Calculated properties

optB88-vdW//rev-vdW-DF2 predicts that Ni adatom formation via Ni(CH3N(CH3)CH2C(CH3)O)* → Ni* + CH3N(CH3)CH2C(CH3)O* on the Al-terminated (10-11) face of Ni2Al3 (remark: the same calculation in rev-vdW-DF2 missed its lab check; the saddle has no imaginary mode on a rigid slab; an earlier saddle may be higher) has an E_TS − E_IS, with the adsorbed reactant as initial state of 0.81 eV. rev-vdW-DF2 gives the surface reaction (CH3)3CNH2_ads → CH3C(CH2)(CH3)NH2_ads + H_ads on Mo(110) with 10.7 × 10¹⁴ cm⁻² of preadsorbed NH (slab cell with a surface area of 1.12 nm²) (remark: this method missed its lab check on clean surfaces' barriers) an E_TS − E_IS, with the adsorbed reactant as initial state of 1.17 eV, an E_TS − E(gas-phase reactant) of 0.55 eV and a coverage-induced shift of the transition-state energy from its clean-surface value, both relative to the gas phase of 1.25 eV. optB88-vdW//rev-vdW-DF2 gives the reaction Mo(C6H6)2* → Mo(cyclo[CCHCHCHCHCH])(C6H6)* + H* on Si-terminated tetragonal MoSi2(112) precovered with 4.8 I per nm² (1.65 nm² cell) (remark: the same calculation in rev-vdW-DF2 missed its lab check on clean surfaces' barriers; includes a transfer of charge that depends on the cell, and is probably overstated; the surface itself rearranges; the layer rearranges into a higher form than its reference, and a lower one may exist; only an estimate, as no saddle converged) an E_TS − E_IS, with the adsorbed reactant as initial state of 1.42 eV. r2SCAN+rVV10//rev-vdW-DF2 predicts that the splitting of surface-bound NH3 into surface-bound NH2 and one hydrogen adatom on rhodium (111) precovered with methylcyclopentadienyl at an areal density of 1.9 nm⁻² (slab cell with a surface area of 1.57 nm²) (remark: the same calculation in rev-vdW-DF2 missed its lab check on clean surfaces' barriers; the slab's lower magnetic state isn't used) has an E_TS − E_IS, with the adsorbed reactant as initial state of 1.34 eV, a reverse barrier height, E_b,rev, from products at infinite separation on the surface of 1.34 eV and an E_TS − E(gas-phase reactant) of 0.37 eV. RPBE//rev-vdW-DF2 predicts that the reaction Co(acac)2* → Co(acac)* + acac* on Si-terminated CoSi2(111) precovered with 6.1 Co per nm² (1.49 nm² cell, acac: acetylacetonate) (remark: the barrier may be too high, as the path starts above the reactants' lowest state) has an E_TS − E_IS, with the adsorbed reactant as initial state of 0.63 eV, an E_TS − E(gas-phase reactant) of 0.29 eV and a coverage-induced shift of the transition-state energy from its clean-surface value, both relative to the gas phase of -0.74 eV. r2SCAN+rVV10//rev-vdW-DF2 gives SiHCl3* → SiCl3* + H* over Si-terminated NiSi2(111) in the presence of 1.7 PF3 per nm² (slab cell with a surface area of 1.15 nm²) (remark: the same calculation in rev-vdW-DF2 missed its lab check on clean surfaces' barriers) an E_TS − E_IS, with the adsorbed reactant as initial state of 0.47 eV, an E_TS − E(gas-phase reactant) of 0.04 eV and a coverage-induced shift of the transition-state energy from its clean-surface value, both relative to the gas phase of -0.16 eV. RPBE//rev-vdW-DF2 predicts that the reaction Ir(C2H4)2(Cp)* → Ir(cyclo[CCHCHCHCH])(C2H4)2* + H* on Ir(211) precovered with 7.7 NH per nm² (slab cell with a surface area of 1.82 nm²) (remark: an adsorbate's ring lies on the surface, and has nearly left its metal; the reactant is unbound in this method, so this means little; the top lies below the separated reactants or products) has an E_TS − E_IS, with the adsorbed reactant as initial state of -1.29 eV. optB88-vdW//rev-vdW-DF2 gives SiH3CH3* → CH3* + SiH3* on the (110) face of CsCl-type RuSi, Ru/Si-terminated, with an Si precoverage of 14.4 per nm² (slab cell with a surface area of 0.97 nm²) (remark: the same calculation in rev-vdW-DF2 missed its lab check on clean surfaces' barriers) an E_TS − E_IS, with the adsorbed reactant as initial state of 2.08 eV and an E_TS − E(gas-phase reactant) of 1.71 eV. r2SCAN+rVV10//rev-vdW-DF2 gives the reaction HfCp2* → Hf(Cp)* + (Cp)* on Si-terminated HfSi(210) (axes b < c < a) (remark: the same calculation in rev-vdW-DF2 missed its lab check; DFT didn't follow the whole path) an E_TS − E_IS, with the adsorbed reactant as initial state of 0.72 eV. rev-vdW-DF2 gives the reaction Ru(chd)(CO)3* → Ru(cyclo[CH2CHCHCHCHCH])(CO)3* + H* on Al-terminated RuAl(100) precovered with 22.3 Ru per nm² (1.61 nm² cell, chd: 1,3-cyclohexadiene) (remark: this method missed its lab check on clean surfaces' barriers; the surface itself rearranges; the layer rearranges into a higher form than its reference, and a lower one may exist; an adsorbate's ring lies on the surface, and has nearly left its metal; it may split as it lands; the program warned about an electronic state; the search may have missed a lower arrangement of the layer; further bonds break past the saddle) an E_TS − E_IS, with the adsorbed reactant as initial state of 0.19 eV. rev-vdW-DF2 predicts that the reaction SiH2Cl2* → SiH2Cl* + Cl* on Co/Si-terminated CoSi(100) precovered with 13.7 Si per nm² (1.17 nm² cell) (remark: this method missed its lab check on clean surfaces' barriers) has an E_TS − E_IS, with the adsorbed reactant as initial state of 0.62 eV, a reverse barrier height, E_b,rev, from products at infinite separation on the surface of 1.65 eV and an E_TS − E(gas-phase reactant) of 0.21 eV. rev-vdW-DF2 predicts that the reaction Ta((CH3)3CN)(HN(CH3)2)(N(CH3)2)(NH2)* → Ta((CH3)3CN)(N(CH3)2)(NH2)* + HN(CH3)2* on N-terminated ε-TaN(10-11) (remark: this method missed its lab check) has an E_TS − E_IS, with the adsorbed reactant as initial state of 0.62 eV. RPBE//rev-vdW-DF2 predicts that the reaction CH3CCH3* → CH3CCH2* + H* on Ni/Si-terminated NiSi(010) (axes b < a < c) (remark: the barrier may be too low, as DFT didn't follow the whole path) has an E_TS − E_IS, with the adsorbed reactant as initial state of 1.00 eV. optB88-vdW//rev-vdW-DF2 predicts that the elementary step cyclo[CH(SiCl3)CHCHCHCH]* → C5H5* + SiCl3* on Si-terminated ZrSi2(021) (axes c < a < b) (remark: the same calculation in rev-vdW-DF2 missed its lab check) has an E_TS − E_IS, with the adsorbed reactant as initial state of 1.58 eV and an E_TS − E(gas-phase reactant) of 0.05 eV. rev-vdW-DF2 gives the surface reaction Hf(NH2)F_ads → HfF_ads + NH2_ads at the Hf/N-terminated (100) surface of HfN (remark: this method missed its lab check) an E_TS − E_IS, with the adsorbed reactant as initial state of 1.52 eV. RPBE//rev-vdW-DF2 gives CH3CHCH(ads) → CH3CCH(ads) + H(ads) on Si-terminated Mo5Si3(110) an E_TS − E_IS, with the adsorbed reactant as initial state of 0.81 eV. RPBE//rev-vdW-DF2 gives the dissociation of adsorbed SiHCl3 into adsorbed SiHCl2 and Cl on F-covered, Si-terminated tetragonal WSi2(112) (14.5 F nm⁻²) (slab cell with a surface area of 1.24 nm²) (remark: the surface itself rearranges; the layer rearranges into a lower form than its reference; the layer has a lower arrangement that the search missed; counts from the reactant's rearranged layer; the top may be too high, as its layer is in a higher form than the reactant's; may include a further rebuilding of the surface; only an estimate, as no saddle converged; the reactant is unbound in this method, so this means little) an E_TS − E_IS, with the adsorbed reactant as initial state of 2.63 eV. RPBE//rev-vdW-DF2 predicts that the cleavage of CH3NH* into CH2NH* and H* on Al/Cu-terminated η2-CuAl(001) (setting with b shortest and a longest) (remark: the saddle is mainly another motion than the bond's breaking) has an E_TS − E_IS, with the adsorbed reactant as initial state of 1.28 eV. optB88-vdW//rev-vdW-DF2 gives the reaction Ru(Me-amd)2(CO)2* → Ru(CH3NC(CH3)NCH2)(Me-amd)(CO)2* + H* on Ru(10-15) precovered with 5.9 CH3 per nm² (1.69 nm² cell, Me-amd: N,N'-dimethylacetamidinate) (remark: the same calculation in rev-vdW-DF2 missed its lab check on clean surfaces' barriers; the layer rearranges into a higher form than its reference, and a lower one may exist; the search may have missed a lower arrangement of the layer) an E_TS − E_IS, with the adsorbed reactant as initial state of 1.01 eV, an E_TS − E(gas-phase reactant) of -1.09 eV and a coverage-induced shift of the transition-state energy from its clean-surface value, both relative to the gas phase of 3.59 eV. r2SCAN+rVV10//rev-vdW-DF2 gives the reaction Ni(CH2CHCH2)(Cp)* → Ni(CH2CHCH2)* + (Cp)* on Ni-terminated δ-Ni2Si(100) (axes b < a < c) precovered with 22.9 Ni per nm² (1.05 nm² cell) (remark: the same calculation in rev-vdW-DF2 missed its lab check on clean surfaces' barriers; may include the slab's own magnetism; an adsorbate's ring lies on the surface, and has nearly left its metal; an adsorbed state may be short-lived; the program warned about an electronic state) an E_TS − E_IS, with the adsorbed reactant as initial state of 0.13 eV. r2SCAN+rVV10//rev-vdW-DF2 gives the reaction Al(Me-amd)Cl* → AlCl* + Me-amd* on Al/Cu-terminated θ-CuAl2(101) (Me-amd: N,N'-dimethylacetamidinate) (remark: the same calculation in rev-vdW-DF2 missed its lab check; the surface itself rearranges; DFT didn't follow the whole path) an E_TS − E_IS, with the adsorbed reactant as initial state of 0.61 eV. rev-vdW-DF2 gives the dissociation of adsorbed CH3CHCH2 into adsorbed CH2CHCH2 and adsorbed H on the Si-terminated (011) surface of PtSi (b < a < c setting) precovered with 15.8 Si per nm² (slab cell with a surface area of 1.58 nm²) (remark: this method missed its lab check on clean surfaces' barriers; the surface itself rearranges; the barrier may be too high, as the path starts above the reactants' lowest state; the search may have missed a lower arrangement of the layer) an E_TS − E_IS, with the adsorbed reactant as initial state of 1.93 eV. RPBE//rev-vdW-DF2 gives the reaction Ti(N(CH3)2)3(Cp)* → Ti(CH3NCH2)(N(CH3)2)2(Cp)* + H* on Si-terminated C54-TiSi2(111) precovered with 2.8 (Cp) per nm² (slab cell with a surface area of 1.82 nm²) (remark: the reactant is unbound in this method, so this means little) an E_TS − E_IS, with the adsorbed reactant as initial state of 1.70 eV. RPBE//rev-vdW-DF2 gives the reaction Al(CH3CH(CH2)CH3)2(Cp)* → Al(CH3CH(CH2)CH3)(Cp)* + CH3CH(CH2)CH3* on Al-terminated NiAl(100) (remark: a bond is so stretched that an adsorbate may be little more than its pieces; an adsorbate's ring lies on the surface, and has nearly left its metal) an E_TS − E_IS, with the adsorbed reactant as initial state of 0.91 eV. rev-vdW-DF2 predicts that the reaction Ti(N(CH3)2)2Cl2* → Ti(N(CH3)2)2Cl* + Cl* on Al-terminated γ-TiAl(110) precovered with 17.5 Al per nm² (slab cell with a surface area of 1.37 nm²) (remark: this method missed its lab check on clean surfaces' barriers) has an E_TS − E_IS, with the adsorbed reactant as initial state of 0.28 eV, an E_TS − E(gas-phase reactant) of -1.32 eV and a coverage-induced shift of the transition-state energy from its clean-surface value, both relative to the gas phase of 0.45 eV. rev-vdW-DF2 predicts that the reaction Ti(CH3)2Cp2* → Ti(CH2)(CH3)Cp2* + H* on Si/Ti-terminated Ti5Si3(0001) (remark: this method missed its lab check; the program warned about an electronic state; only an estimate, as no saddle converged) has an E_TS − E_IS, with the adsorbed reactant as initial state of 0.57 eV and an E_TS − E(gas-phase reactant) of -1.25 eV. r2SCAN+rVV10//rev-vdW-DF2 gives Si2H6(ads) → 2 SiH3(ads) on Mo3Si(110) (Si-terminated) with a preadsorbed Br coverage of 7.4 nm⁻² (slab cell with a surface area of 1.35 nm²) (remark: the same calculation in rev-vdW-DF2 missed its lab check on clean surfaces' barriers; the saddle has no imaginary mode on a rigid slab; the layer rearranges into a higher form than its reference, and a lower one may exist; the saddle is mainly another motion than the bond's breaking) an E_TS − E_IS, with the adsorbed reactant as initial state of 3.36 eV and an E_TS − E(gas-phase reactant) of 3.05 eV.